beta-Ga2O3, Pd_Ga, charge 0, spin 1/2, on the Ga site with 6 O at a mean 2.00 Å, about C1 symmetry, nucleus: Ga with 6 O at 1.89 to 2.10 Å, 3.08 Å from the atom with the most spin
functional: HSE
remark: the isotropic part lacks core polarization
Fermi contact term for ⁶⁹Ga: -23.3 MHz
⁶⁹Ga anisotropic hyperfine parameter b (A∥ = a + 2b): 0.60 MHz

tetragonal SrTiO3 in I4/mcm, Au on Ti's site, net spin 1 μB at charge 0 and 0 μB at charge -1
functional: HISS
remark: one charge is never the lowest (negative U); depends on the cell's size; may include a distortion of the host itself; such values missed their lab check
structural relaxation energy of the q = 0 state from the atomic positions of the q = -1 state: 1.33 eV
electron–phonon coupling strength (Huang–Rhys factor) in charge state 0, from the geometry of charge state -1: 48
energy of the effective phonon mode at charge 0, 1D configuration coordinate for the 0/-1 transition: 23 meV
structural relaxation energy of the q = -1 state from the atomic positions of the q = 0 state: 1.39 eV
electron–phonon coupling strength (Huang–Rhys factor) in charge state -1, from the geometry of charge state 0: 51
energy of the effective phonon mode at charge -1, 1D configuration coordinate for the 0/-1 transition: 23 meV

first activated complex formed as HF splits the titanium–oxygen bond of Ti(OH)3-OTi(OH)3 (a cluster mimicking TiO2) in aqueous solution, 4 further explicit waters, etchant at 1 mol/L, a path on which the metal first binds the new group; at this point: Ti-F forms
functional: ωB97M-V/SMD//B3LYP-D4
Wiberg bond order (WBO) of the titanium–oxygen bond to the leaving group: 0.70
central Ti atomic charge (IAO): 1.50 e
partial charge on the leaving oxygen from intrinsic atomic orbital analysis: -0.69 e
forming-bond Ti–F Wiberg index: 0.07

gas-phase dissociation YH(tBu)2⁻ (rearranged) → YH(tBu) + tBu⁻
functional: ωB97M-V//ωB97X-D3(BJ)
remark: not checked against measurements
D(0 K): 3.18 eV

splitting of adsorbed Al(C2H5)2Cp into adsorbed Al(C2H5)2 and adsorbed cyclopentadienyl on Al/Rh-terminated RhAl(110)
functional: RPBE//rev-vdW-DF2
remark: an adsorbate's ring lies on the surface, and has nearly left its metal
energy barrier for the surface reaction from the adsorbed initial state: 0.54 eV

gas-phase reaction AlMeF2 → AlMeF + F
functional: a collision-limit estimate on r2SCAN-D4//PBE0-D3(BJ)
remark: not checked against measurements
common logarithm of an upper bound on the high-pressure-limit rate constant in s⁻¹ at 200 °C: -54.2
common logarithm of an upper bound on the high-pressure-limit rate constant in s⁻¹ at 300 °C: -41.8
common logarithm of an upper bound on the high-pressure-limit rate constant in s⁻¹ at 400 °C: -33.0

decomposition of *IrH(PF3)4 to *IrH(PF3)3 and *PF3 on CO-modified Ir(111) (CO coverage 5.6 nm⁻²), A = 1.61 nm²
functional: r2SCAN+rVV10//rev-vdW-DF2
remark: the same calculation in rev-vdW-DF2 missed its lab check on clean surfaces' barriers; an adsorbed state may be short-lived; no saddle was found on the path
Ea along the proposed path (from the adsorbed reactant): 0.40 eV

a-Al2O3 with OH coverage of 7.2 nm⁻², C atom (bonded to 3 H and O) of intact adsorbed Hf(MeCp)2Me(OMe), adsorbed at an areal density of 0.45/nm²
functional: HSE06 ΔSCF on r2SCAN+rVV10 geometries
remark: its lab check passed, but had no case like this; one small patch, and a learned potential made the glass; the surface is metastable, as it has a lower form; a bond of the surface opens
C 1s core-level binding energy (CLBE, from the surface's pre-adsorption vacuum level, aligned to one measured peak): 291.45 eV

Si•(Si₂Ge) dangling bond near the SiO2/Si0.75Ge0.25(110) interface with the Si0.75Ge0.25 held to the Si in-plane lattice, 0.8 Å into the Si0.75Ge0.25 from interface 2, total charge 0, reaction: Si• + HF → Si-F + H
functional: HSE
remark: one path at one site in one model; the released atom ends up bonded, not free; not checked against measurements
forward activation energy: 1.41 eV
reverse activation energy: 1.24 eV
energy difference between final and initial states, E_f − Ei: 0.16 eV

zinc-blende Si0.5Ge0.5 in F-43m, (B_Si–V_Si) defect complex, an ordered alloy, charge 0, Cs symmetry, local vibrational mode: the highest of 3
functional: RPBE at r2SCAN's lattice
remark: the cell may be too small; may depend on the cell's size and k-points
harmonic wavenumber ν̃: 562 cm⁻¹

amorphous InZnO_x (In/Zn = 2/1), O atom (bonded to 1 In and 3 Zn at 1.96 to 2.12 Å) (the lower in coupling of 2 such), quenched structure 7, no defects
functional: r²SCAN
remark: such values missed their lab check; a learned potential made the glass
¹⁷O quadrupolar coupling constant C_Q: -3.18 MHz
quadrupole asymmetry parameter η: 0.18

H/Si(111) (1 ML, on-top sites), ordered monolayer of the alkene C9H10 (Si-H* + R-CH=CH2 → Si-CH2CH2R*, R = benzyl), Γ = 3.13 molecules nm⁻², 2/cell
functional: rev-vdW-DF2
remark: this kind of calculation missed its lab check
ML thickness (top atom of uncoated substrate to top atom of film, leaving out H): 6.5 Å

V2AlC in P63/mmc, K on Al's site
functional: optB86b-vdW on r2SCAN geometries
remark: not checked against measurements
defect formation energy of dissolved K, chemical potentials fixed by bulk K and bulk Al: 5.62 eV

bare CuO(111) surface, reaction Cu* + 2 HCl(g) + PMe3(g) → Cu vacancy holding 2 H + CuCl2(PMe3)(g) at a top Cu atom (originally bonded to 3 O), cell area 1.39 nm²
functional: HSE06-D3(BJ)//r2SCAN+rVV10
remark: not checked against measurements; another spin state is close in energy; r2SCAN+rVV10 distorts this crystal's cell
overall ΔE per removed atom: -2.19 eV

monoclinic HfO2 in P21/c, As on Hf's site, charge +1
functional: GGA-PBEsol
interatomic distance r(As–O) to the 4th closest O atom: 1.91 Å
k_stretch(As–O) for the 4th nearest O: 3.6 eV/Å²
interatomic distance r(As–O) to the 5th closest O atom: 1.94 Å
k_stretch(As–O) for the 5th nearest O: 2.6 eV/Å²
interatomic distance r(As–O) to the 6th closest O atom: 2.04 Å
k_stretch(As–O) for the 6th nearest O: -2.4 eV/Å²

V_Si near the interface of HfO2 over SiO2 on Si(110), 0.6 Å into the Si from interface 4, the lower (110) face of Si against SiO2, at a site bonded to 1 O + 3 Si
functional: TASK
remark: one site in one model; a metastable level in HSE06; includes a wider rearrangement of the stack; not converged with the cell's size; the same calculation in HSE06 missed its lab check
ε(+2/+1) − E_VBM, Si: 0.04 eV

Si-Si bond of SiHF-Si on an edge of an H-terminated ten-atom silicon cluster (a (100) surface model), oxidized by H2O2 in the presence of NH3 in water, 3 extra waters included explicitly, relative to the preassociated etchant at 1 M, multistep oxidation path
functional: LC-ωPBE-D3(BJ)/SMD//B3LYP-D4
remark: this method missed its lab check; the change with temperature is unreliable
log10 of the reaction rate per bond in 1/s from the Eyring equation at 80 °C with the preassociated etchant complex at 1 M: 5.0

ordered Hf0.5Zr0.5O2 in Pc, (Sc_Hf–V_O) defect complex, O position, neighbour shell 2 Hf + 1 Zr averaging 2.11 Å, spin moment 0 μB at q = +1, 1 μB at q = 0
functional: r²SCAN
remark: such values missed their lab check
structural relaxation energy of the q = +1 state from the atomic positions of the q = 0 state: 1.06 eV
electron–phonon coupling strength (Huang–Rhys factor) in charge state +1, from the geometry of charge state 0: 30
energy of the effective phonon mode at charge +1, 1D configuration coordinate for the +1/0 transition: 29 meV
structural relaxation energy of the q = 0 state from the atomic positions of the q = +1 state: 0.98 eV
electron–phonon coupling strength (Huang–Rhys factor) in charge state 0, from the geometry of charge state +1: 28
energy of the effective phonon mode at charge 0, 1D configuration coordinate for the +1/0 transition: 29 meV

amorphous 2:1:3 indium-gallium-zinc oxide, O atom (bonded to 4 Zn; 3.52 Å from the defect) at an O vacancy (charge +2; the missing O was bonded to 1 In, 1 Ga and 2 Zn; nearest metals Zn at 2.2 Å, Ga at 2.3 Å, Zn at 2.4 Å, In at 2.6 Å and Zn at 3.4 Å)
functional: r²SCAN
remark: such values missed their lab check; a learned potential made the glass
¹⁷O quadrupolar coupling constant C_Q: -2.64 MHz
quadrupole asymmetry parameter η: 0.47

amorphous In-Ga-Zn oxide (In:Ga:Zn = 10:1:1), In atom (bonded to 5 O; 3.34 Å from the defect) at an O vacancy with one H 3.1 Å away (charge -1; as H on metal; the missing O was bonded to 4 In; the metals nearest to the vacant site are In at 1.7 Å, In at 1.9 Å, In at 2.2 Å, In at 3.1 Å and In at 3.7 Å)
functional: r²SCAN
remark: such values missed their lab check, which had only other elements; a learned potential made the glass; it may ionize in a larger cell; metals trap two of the electrons, and in HSE06 such forms are almost never as stable as charge +1
C_Q(¹¹⁵In): -213 MHz
quadrupole asymmetry parameter η: 0.40

amorphous Si3N4 with 4.3 NH2 and 4.3 NH per nm², band of the Si-N stretch of NH2 bonded to Si (mixed with the motion of the slab's own bonds; 4 modes per cell) at the reacting site before the step N-H* + HfCl4 → N-HfCl3* + HCl, 1.2 nm² cell
functional: GGA-PBEsol
remark: such values missed their lab check in r2SCAN+rVV10; one small patch, and a learned potential made the glass
harmonic freq. (intensity-weighted avg.): 781 cm⁻¹

4H-SiC, (Al_Si–C_Si) defect complex, 4H polytype, charge -1, on the Si site with 4 C at 1.88 to 1.89 Å, atom: C with 3 Si at 1.84 to 1.85 Å and 1 Al at 1.97 Å, 2.0 Å from the defect
functional: HSE06 ΔSCF on r2SCAN geometries
remark: such values missed their lab check
C 1s XPS chemical shift vs. the equivalent site in the defect-free crystal: -1.13 eV
C 1s BE shift referenced to the mean over C sites in the pristine host: -1.15 eV

interstitial Ni in amorphous TiO2, q = +2, mean over supercells
functional: HSE06 on r2SCAN geometries
remark: not checked against measurements; a learned potential made the glass; a lower path may be missing
diffusion barrier for 10 Å of travel starting at the global-minimum site: 2.23 eV

reaction H2* → 2 H* on Al/Cu-terminated θ-CuAl2(101)
functional: rev-vdW-DF2
remark: not checked against measurements
reaction energy at infinite separation of the adsorbed species: -0.45 eV